Computed values

B19 VPt, +4.5% uniaxial strain along [001], other dimensions held / WC / density of states within about 0.2 eV of the Fermi level: 1.085 states/eV per atom / mean Fermi velocity: 2.958 10⁵ m/s
MnP-type WP (space group Pnma), +2% uniaxial strain along [100] / r2SCAN+SOC / density of states within about 0.2 eV of the Fermi level: 0.395 states/eV per atom / energy relative to the unstrained cell: 4.142 meV/atom / uniaxial stress, positive in tension: 4.370 GPa
Ga4AlN4Sb (space group R3m, #160) / DFT (r2SCAN) / density of states within about 0.2 eV of the Fermi level: 0.108 states/eV per atom
CaAgO2 (space group P4/mmm) / OFR2 / density of states within about 0.2 eV of the Fermi level: 0.151 states/eV per atom / mean Fermi velocity: 8.304 10⁵ m/s
TiNbAgAl5 (space group P4/mmm, #123), on the lattice of TiNbCuAl5 / r2SCAN+rVV10 / density of states within about 0.2 eV of the Fermi level: 0.690 states/eV per atom
Ga2PN (space group P4/mmm, #123), +2.4% biaxial strain in the (001) plane / OFR2 / density of states within about 0.2 eV of the Fermi level: 0.484 states/eV per atom / mean Fermi velocity: 4.924 10⁵ m/s / mean in-plane stress, positive in tension: 5.338 GPa
Ti3Cu2NiGaAl2 (space group Amm2, #38) / hybrid DFT (HSE06) / density of states within about 0.2 eV of the Fermi level: 0.404 states/eV per atom
TiMoSi3C5 (space group P3m1, #156), +2% biaxial strain in the (0001) plane, other dimensions held / LDA+SOC / density of states within about 0.2 eV of the Fermi level: 0.337 states/eV per atom
WPd4 (space group I4/m) / r2SCAN+SOC / density of states within about 0.2 eV of the Fermi level: 0.696 states/eV per atom
Pt3In2Cu (space group P-3m1, #164), on the lattice of Pt3Ag2Cu / DFT (PBEsol) / density of states within about 0.2 eV of the Fermi level: 0.539 states/eV per atom / Drude plasma energy (mean over directions): 6.659 eV / Drude plasma energy (in the basal plane): 6.370 eV / Drude plasma energy (along c): 7.202 eV / resistivity times mean free path, ρλ (mean over directions): 8.765 10⁻¹⁶ Ω m² / resistivity times mean free path, ρλ (in the basal plane): 8.761 10⁻¹⁶ Ω m²
Au2CuSbSe4 (space group I-42m), at 2 GPa / r2SCAN+SOC / density of states within about 0.2 eV of the Fermi level: 0.406 states/eV per atom
MgCuAl (space group Imma, #74), at 20 GPa / r2SCAN+D3(BJ)-ATM / density of states within about 0.2 eV of the Fermi level: 0.181 states/eV per atom
La2NiP2 (space group I4/mmm, #139), +3% biaxial strain in the (100) plane, other dimensions held / DFT (r2SCAN) / density of states within about 0.2 eV of the Fermi level: 0.266 states/eV per atom / energy relative to the unstrained cell: 19.70 meV/atom / mean in-plane stress, positive in tension: 4.018 GPa
LiPdGa2 (space group Fm-3m) / DFT-LDA / density of states within about 0.2 eV of the Fermi level: 0.224 states/eV per atom / mean Fermi velocity: 10.80 10⁵ m/s
CaCo2O6 (space group P-31m, #162) / PBEsol+SOC / density of states within about 0.2 eV of the Fermi level: 0.556 states/eV per atom / largest spin moment on one atom: 1.089 μB / largest orbital moment on one atom, in size: 0.025 μB
ZnPd2Cu (space group Fm-3m, #225), +1.6% biaxial strain in the (110) plane / DFT (PBEsol) / density of states within about 0.2 eV of the Fermi level: 0.179 states/eV per atom / mean Fermi velocity: 9.314 10⁵ m/s / energy relative to the unstrained cell: 6.250 meV/atom / mean in-plane stress, positive in tension: 4.491 GPa
MnFeAl2 (space group P4/mmm, #123), +1% biaxial strain in the (100) plane / DFT (PBEsol) / density of states within about 0.2 eV of the Fermi level: 0.832 states/eV per atom / mean Fermi velocity: 2.554 10⁵ m/s / spin polarisation near the Fermi level: -56.97 % / largest spin moment on one atom: 2.213 μB / energy relative to the unstrained cell: 2.265 meV/atom / mean in-plane stress, positive in tension: 2.790 GPa
TiTa2Cr (space group P4/mmm) / hybrid DFT (HSE06) / density of states within about 0.2 eV of the Fermi level: 0.990 states/eV per atom / mean Fermi velocity: 3.965 10⁵ m/s
InBiO2 (space group P6_3/mmc, #194), -3.6% biaxial strain in the (11-20) plane, other dimensions held / LDA (VWN) / density of states within about 0.2 eV of the Fermi level: 0.142 states/eV per atom
ScTa3Ag4 (space group I4mm, #107) / DFT (PBEsol) / density of states within about 0.2 eV of the Fermi level: 0.601 states/eV per atom
BaPt2Li4 (space group I4/mmm, #139) / DFT (PBEsol) / density of states within about 0.2 eV of the Fermi level: 0.512 states/eV per atom
CeCuGe (space group P63/mmc) / DFT (PBEsol) (remark: doubtful) / density of states within about 0.2 eV of the Fermi level: 2.420 states/eV per atom
PdAuSb2 (space group P-3m1, #164) / vdW-DF2 / density of states within about 0.2 eV of the Fermi level: 0.447 states/eV per atom / mean Fermi velocity: 6.603 10⁵ m/s
Ti3Ru5 (space group P-6m2, #187), on the lattice of Mo3Ru5 / hybrid DFT (HSE06) / density of states within about 0.2 eV of the Fermi level: 0.736 states/eV per atom
CuRh2Pt (space group I4/mmm, #139) / r2SCAN+SOC (remark: doubtful: the average over energy may be far from the value at the Fermi level itself, and can even change the other way) / density of states within about 0.2 eV of the Fermi level: 0.985 states/eV per atom
InAl2P3 (space group Immm, #71), on the lattice of GaAl2P3 / MS0 / density of states within about 0.2 eV of the Fermi level: 0.341 states/eV per atom
La2Ru4ZnSi3 (space group P-4m2, #115) / DFT (PBEsol) / density of states within about 0.2 eV of the Fermi level: 0.476 states/eV per atom
Zr6N (space group P-31m) / optB88-vdW / density of states within about 0.2 eV of the Fermi level: 0.912 states/eV per atom
ZrPd2Sn (space group Fm-3m) / hybrid DFT (HSE06) / density of states within about 0.2 eV of the Fermi level: 0.331 states/eV per atom / mean Fermi velocity: 5.969 10⁵ m/s
Hf2ZrSeTe5 (space group P3m1, #156), at 6 GPa / SCAN+rVV10 / density of states within about 0.2 eV of the Fermi level: 0.273 states/eV per atom
VMo3 (space group Fm-3m), on the lattice of VCr3 / DFT (PBEsol) / density of states within about 0.2 eV of the Fermi level: 0.477 states/eV per atom / mean Fermi velocity: 7.723 10⁵ m/s
HfCuSi2 (space group P4/nmm, #129), -1.2% biaxial strain in the (001) plane / DFT-LDA / density of states within about 0.2 eV of the Fermi level: 0.371 states/eV per atom